At the r2SCAN, harmonic level, Cu3TlS2 in P-3m1, #164 (element: Tl) shows a one-dimensional root-mean-square displacement of thallium at 298 K from r2SCAN of 0.194 Å.